{"compound": "Ag2CuSn", "space_group": "No. 6", "system": "biaxial ε∥ = -1.2%, (001) plane", "method": "SevenNet-0 (machine-learned potential)", "strain energy [meV atom⁻¹]": 0.942, "average in-plane stress (tensile positive) [GPa]": -0.697}